Computed values

compound, case, theory, remark, result
wurtzite GaN with Mg on 16.7% of the cation sites and Zr on 16.7% of the cation sites, "stress-free, one quasi-random Ga32Mg8Zr8N48 cell, single domain", DFT-r2SCAN, the same calculation in r2SCAN+rVV10 missed its lab check, "33 component of the piezoelectric strain tensor d 10.4 pm/V; 31 component of the piezoelectric strain tensor d -3.9 pm/V; 15 component of the piezoelectric strain tensor d -3.4 pm/V; effective piezoelectric coefficient d33,f of a clamped film along c 6.95 pm/V"
polar orthorhombic (Pca21) HfO2 with Lu on 18.8% of the cation sites and compensating vacancies on 4.69% of the O sites, "stress-free, one quasi-random Hf26Lu6O61 cell, single domain, axis 1 the long one and 3 along the polarization as counted from fluorite", DFT-r2SCAN, not checked against measurements; the polar phase is strongly distorted; a more distorted form of the stress-free polar phase is lower, "33 component of the piezoelectric strain tensor d 0.4 pm/V; 31 component of the piezoelectric strain tensor d 2.2 pm/V; 32 component of the piezoelectric strain tensor d -1.4 pm/V; 15 component of the piezoelectric strain tensor d 5.3 pm/V; 24 component of the piezoelectric strain tensor d 13.0 pm/V; effective piezoelectric coefficient d33,f of a clamped film along c 0.49 pm/V"
AlN in the wurtzite structure, "stress-free, single domain", DFT-r2SCAN, -, "33 component of the piezoelectric strain tensor d 4.9 pm/V; 31 component of the piezoelectric strain tensor d -2.0 pm/V; 15 component of the piezoelectric strain tensor d -2.4 pm/V; effective piezoelectric coefficient d33,f of a clamped film along c 3.81 pm/V"
wurtzite ZnO with Se on 4.17% of the anion sites, "stress-free, Zn48O46Se2 cell, single domain", DFT (LDA), the same calculation in r2SCAN+rVV10 missed its lab check, "33 component of the piezoelectric strain tensor d 11.3 pm/V; 31 component of the piezoelectric strain tensor d -5.7 pm/V; 15 component of the piezoelectric strain tensor d -13.7 pm/V; effective piezoelectric coefficient d33,f of a clamped film along c 5.59 pm/V"
"HfO2 in the polar orthorhombic Pca2_1 structure with Gd replacing 12.5% and Ti replacing 6.25% of the cations, charge-balanced by vacancies on 3.12% of the O sites", "at zero stress, single quasirandom Hf26Gd4Ti2O62 supercell without domain walls, tensor axes: 1 long axis, 3 along P (P = 0 in fluorite)", DFT-r2SCAN, not checked against measurements; the polar phase is strongly distorted, "33 component of the piezoelectric strain tensor d -0.9 pm/V; 31 component of the piezoelectric strain tensor d -1.8 pm/V; 32 component of the piezoelectric strain tensor d -0.6 pm/V; 15 component of the piezoelectric strain tensor d 0.1 pm/V; 24 component of the piezoelectric strain tensor d 8.5 pm/V; effective piezoelectric coefficient d33,f of a clamped film along c -1.60 pm/V"
polar Pca2₁ Hf0.75Zr0.25O2 containing Sr on 3.12% of cation sites together with compensating O-site vacancies on 1.56% of O sites, "at zero stress, single quasirandom Hf23Zr8SrO63 supercell without domain walls, tensor axes: 1 long axis, 3 along P (P = 0 in fluorite)", DFT (LDA), not checked against measurements, "33 component of the piezoelectric strain tensor d -3.0 pm/V; 31 component of the piezoelectric strain tensor d -0.7 pm/V; 32 component of the piezoelectric strain tensor d -2.8 pm/V; 15 component of the piezoelectric strain tensor d -1.6 pm/V; 24 component of the piezoelectric strain tensor d 7.2 pm/V; effective piezoelectric coefficient d33,f of a clamped film along c -4.16 pm/V"
wurtzite AlN co-doped with Ca (8.33% of cation sites) and Ta (4.17% of cation sites), "unstressed single-domain crystal, disorder represented by a single Al42Ca4Ta2N48 quasirandom cell", DFT (LDA), the same calculation in r2SCAN+rVV10 missed its lab check, "33 component of the piezoelectric strain tensor d 9.8 pm/V; 31 component of the piezoelectric strain tensor d -3.9 pm/V; 15 component of the piezoelectric strain tensor d -3.8 pm/V; effective piezoelectric coefficient d33,f of a clamped film along c 6.46 pm/V"
polar Pca2₁ ZrO2 containing Tm on 12.5% of cation sites together with compensating O-site vacancies on 3.12% of O sites, "at zero stress, single quasirandom Zr28Tm4O62 supercell without domain walls, tensor axes: 1 long axis, 3 along P (P = 0 in fluorite)", DFT-HSE06, not checked against measurements; the polar phase is strongly distorted; functionals disagree widely, "33 component of the piezoelectric strain tensor d 1.1 pm/V; effective piezoelectric coefficient d33,f of a clamped film along c 0.66 pm/V"
cation-deficient wurtzite Al0.75Sc0.25N with 4.17% of cation sites vacant to compensate O on 12.5% of anion sites, "unstressed single-domain crystal, disorder represented by a single Al34Sc12N42O6 quasirandom cell", DFT (LDA), the same calculation in r2SCAN+rVV10 missed its lab check, "33 component of the piezoelectric strain tensor d 16.8 pm/V; 31 component of the piezoelectric strain tensor d -6.0 pm/V; 15 component of the piezoelectric strain tensor d -2.7 pm/V; effective piezoelectric coefficient d33,f of a clamped film along c 10.08 pm/V"
wurtzite AlN doped with 50% Y on the cation sites, "unstressed single-domain crystal, disorder represented by a single Al24Y24N48 quasirandom cell", DFT-r2SCAN, the same calculation in r2SCAN+rVV10 missed its lab check, "33 component of the piezoelectric strain tensor d 32.2 pm/V; 31 component of the piezoelectric strain tensor d -13.4 pm/V; 15 component of the piezoelectric strain tensor d -3.5 pm/V; effective piezoelectric coefficient d33,f of a clamped film along c 14.75 pm/V"
wurtzite Al0.75Sc0.25N co-doped with Mg (4.17% of cation sites) and Zr (4.17% of cation sites), "unstressed single-domain crystal, disorder represented by a single Al32Sc12Zr2Mg2N48 quasirandom cell", DFT-PBEsol, the same calculation in r2SCAN+rVV10 missed its lab check, "33 component of the piezoelectric strain tensor d 24.7 pm/V; 31 component of the piezoelectric strain tensor d -9.0 pm/V; 15 component of the piezoelectric strain tensor d -3.1 pm/V; effective piezoelectric coefficient d33,f of a clamped film along c 12.96 pm/V"
"ZrO2 in the polar orthorhombic Pca2_1 structure with Y replacing 6.25% and Ge replacing 3.12% of the cations, charge-balanced by vacancies on 1.56% of the O sites", "at zero stress, single quasirandom Zr29Y2GeO63 supercell without domain walls, tensor axes: 1 long axis, 3 along P (P = 0 in fluorite)", DFT (LDA), not checked against measurements; functionals disagree widely, "33 component of the piezoelectric strain tensor d -3.5 pm/V; effective piezoelectric coefficient d33,f of a clamped film along c -4.61 pm/V"
polar orthorhombic (Pca21) Hf0.5Zr0.5O2 with Ti on 18.8% of the cation sites, "at zero stress, single quasirandom Hf13Zr13Ti6O64 supercell without domain walls, tensor axes: 1 long axis, 3 along P (P = 0 in fluorite)", r2SCAN+rVV10, "not checked against measurements; uncertain, as one strain is very soft", 33 component of the piezoelectric strain tensor d -5.6 pm/V; 31 component of the piezoelectric strain tensor d -21.1 pm/V; 32 component of the piezoelectric strain tensor d -3.7 pm/V; 15 component of the piezoelectric strain tensor d -14.7 pm/V; 24 component of the piezoelectric strain tensor d 7.4 pm/V
wurtzite BeO with Zn on 33.3% of the cation sites, "stress-free, one quasi-random Be32Zn16O48 cell, single domain", DFT-r2SCAN, not checked against measurements, "33 component of the piezoelectric strain tensor d 2.7 pm/V; 31 component of the piezoelectric strain tensor d -1.4 pm/V; 15 component of the piezoelectric strain tensor d -2.4 pm/V; effective piezoelectric coefficient d33,f of a clamped film along c 1.73 pm/V"
wz-Zn0.67Mg0.33O alloyed with Se at an anion fraction of 2.08%, "unstressed single-domain crystal, disorder represented by a single Zn32Mg16O47Se quasirandom cell", DFT-HSE06, the same calculation in r2SCAN+rVV10 missed its lab check, "33 component of the piezoelectric strain tensor d 12.7 pm/V; 31 component of the piezoelectric strain tensor d -5.7 pm/V; 15 component of the piezoelectric strain tensor d -9.0 pm/V; effective piezoelectric coefficient d33,f of a clamped film along c 6.94 pm/V"
wurtzite GaN co-doped with Li (4.17% of cation sites) and Si (8.33% of cation sites), "unstressed single-domain crystal, disorder represented by a single Ga42Si4Li2N48 quasirandom cell", r2SCAN+rVV10, this method missed its lab check, "33 component of the piezoelectric strain tensor d 2.7 pm/V; 31 component of the piezoelectric strain tensor d -1.4 pm/V; 15 component of the piezoelectric strain tensor d -3.1 pm/V; effective piezoelectric coefficient d33,f of a clamped film along c 2.03 pm/V"
polar orthorhombic (Pca21) Hf0.5Zr0.5O2 with Y on 18.8% of the cation sites and compensating vacancies on 4.69% of the O sites, "stress-free, one quasi-random Hf13Zr13Y6O61 cell, single domain, axis 1 the long one and 3 along the polarization as counted from fluorite", DFT (LDA), not checked against measurements; the polar phase is strongly distorted; a more distorted form of the stress-free polar phase is lower; functionals disagree widely, "33 component of the piezoelectric strain tensor d -2.1 pm/V; effective piezoelectric coefficient d33,f of a clamped film along c -0.29 pm/V"
polar orthorhombic HfO2 (space group Pca2_1) with 6.25% of the cations replaced by In and 6.25% by Nb, "at zero stress, single quasirandom Hf28In2Nb2O64 supercell without domain walls, tensor axes: 1 long axis, 3 along P (P = 0 in fluorite)", DFT-PBEsol, not checked against measurements, "33 component of the piezoelectric strain tensor d -2.0 pm/V; 31 component of the piezoelectric strain tensor d -3.9 pm/V; 32 component of the piezoelectric strain tensor d -1.6 pm/V; 15 component of the piezoelectric strain tensor d -3.1 pm/V; 24 component of the piezoelectric strain tensor d 8.0 pm/V; effective piezoelectric coefficient d33,f of a clamped film along c -3.64 pm/V"
Be-doped wurtzite Al0.67Sc0.33N with 6.25% cation substitution and compensating N vacancies on 2.08% of N sites, "unstressed single-domain crystal, disorder represented by a single Al29Sc16Be3N47 quasirandom cell", DFT (LDA), the same calculation in r2SCAN+rVV10 missed its lab check, "33 component of the piezoelectric strain tensor d 33.2 pm/V; 31 component of the piezoelectric strain tensor d -11.7 pm/V; 15 component of the piezoelectric strain tensor d -3.0 pm/V; effective piezoelectric coefficient d33,f of a clamped film along c 16.14 pm/V"
Zn-doped wurtzite AlN with 6.25% cation substitution and compensating N vacancies on 2.08% of N sites, "unstressed single-domain crystal, disorder represented by a single Al45Zn3N47 quasirandom cell", DFT-r2SCAN, the same calculation in r2SCAN+rVV10 missed its lab check, "33 component of the piezoelectric strain tensor d 5.6 pm/V; 31 component of the piezoelectric strain tensor d -2.2 pm/V; 15 component of the piezoelectric strain tensor d -2.7 pm/V; effective piezoelectric coefficient d33,f of a clamped film along c 4.29 pm/V"
wurtzite BeO doped with 41.7% Zn on the cation sites, "unstressed single-domain crystal, disorder represented by a single Be28Zn20O48 quasirandom cell", DFT-r2SCAN, "not checked against measurements; uncertain, as one strain is very soft", 33 component of the piezoelectric strain tensor d 3.7 pm/V; 31 component of the piezoelectric strain tensor d -1.9 pm/V; 15 component of the piezoelectric strain tensor d -2.5 pm/V
wurtzite GaN co-doped with Be (4.17% of cation sites) and Ti (4.17% of cation sites), "unstressed single-domain crystal, disorder represented by a single Ga44Be2Ti2N48 quasirandom cell", DFT (LDA), the same calculation in r2SCAN+rVV10 missed its lab check, "33 component of the piezoelectric strain tensor d 2.8 pm/V; 31 component of the piezoelectric strain tensor d -1.4 pm/V; 15 component of the piezoelectric strain tensor d -3.0 pm/V; effective piezoelectric coefficient d33,f of a clamped film along c 2.05 pm/V"
polar orthorhombic (Pca21) HfO2 with C on 3.12% of the cation sites, "at zero stress, single quasirandom Hf31CO64 supercell without domain walls, tensor axes: 1 long axis, 3 along P (P = 0 in fluorite)", r2SCAN+rVV10, not checked against measurements, "33 component of the piezoelectric strain tensor d -1.3 pm/V; 31 component of the piezoelectric strain tensor d -2.5 pm/V; 32 component of the piezoelectric strain tensor d -1.9 pm/V; 15 component of the piezoelectric strain tensor d -2.4 pm/V; 24 component of the piezoelectric strain tensor d 5.9 pm/V; effective piezoelectric coefficient d33,f of a clamped film along c -2.68 pm/V"
wurtzite ZnO co-doped with Na (4.17% of cation sites) and Al (4.17% of cation sites), "unstressed single-domain crystal, disorder represented by a single Zn44Na2Al2O48 quasirandom cell", r2SCAN+rVV10, this method missed its lab check, "33 component of the piezoelectric strain tensor d 12.7 pm/V; 31 component of the piezoelectric strain tensor d -6.3 pm/V; 15 component of the piezoelectric strain tensor d -13.9 pm/V; effective piezoelectric coefficient d33,f of a clamped film along c 6.10 pm/V"